Calculated properties

Task: estimate the PBEsol on HSE06 geometries result for interstitial W in wurtzite GaN in P63mc (charge +3, spin 1/2, about Cs symmetry, nucleus: Ga with 4 N at 1.91 to 2.02 Å, 2.91 Å from the atom with the most spin).
Answer: ⁶⁹Ga quadrupolar coupling constant CQ 24.6 MHz and N↑ − N↓ in the atom's Voronoi cell 0.006 electrons